compound; system; method; remark; result
reactant complex (RC) of the protolysis MoCl4(g) + HCOOH(g) → Mo(HCOO)Cl3(g) + HCl(g); on the triplet surface; PBE0-D3(BJ)//ωB97X-D3(BJ); not checked against measurements; 298 K enthalpy referenced to the isolated reactants -65.7 kJ mol⁻¹
amorphous In-Ga-Zn-O (In:Ga:Zn = 1:3:6); "Ga atom (with a share of the trapped electrons; neighbours O at 1.86, 1.89 and 1.90 Å; nearest metal Ga at 2.51 Å; 1.67 Å from the defect) at an O vacancy (charge 0; the missing O was bonded to 1 In, 2 Ga and 1 Zn; nearest metals Ga at 1.7 Å, Ga at 1.7 Å, Zn at 1.8 Å, In at 2.7 Å and Ga at 3.2 Å)"; r2SCAN ΔSCF; "not checked against measurements; a learned potential made the glass"; Ga 2p XPS binding energy shift vs. the mean over Ga atoms in the defect-free film 0.09 eV
reactant complex of the gas-phase reaction CoCp(CO)2 + Si(OH)4 → Co(OSi(OH)3)(CO)2 + CpH; "singlet; second reactant: a molecular model of a silanol, in a model with no Si-H; surface modeled: silica"; ωB97M-V//ωB97X-D3(BJ); not checked against measurements; 298 K enthalpy referenced to the isolated reactants -28.4 kJ mol⁻¹
bare W(110); "reaction Mo(CO)6 → Mo(CO)5* + CO* at a full inhibitor layer of acetic acid (bound by AcOH → C2H3O2* + ½ H2; 7.4 per nm²), 1.48 nm² cell, gas at 10 Pa"; transition-state theory on rev-vdW-DF2//r2SCAN+rVV10; "not checked against measurements; a structure isn't fully relaxed; from a constrained structure, not a true saddle; the final products' energy is unknown; the inhibitors move aside, over an unknown barrier; with estimated vibrations"; "log10(r_net / s⁻¹) per site at 150 °C, competing reactions neglected -74.1; log10(r_net / s⁻¹) per site at 250 °C, competing reactions neglected -60.4; log10(r_net / s⁻¹) per site at 350 °C, competing reactions neglected -51.1"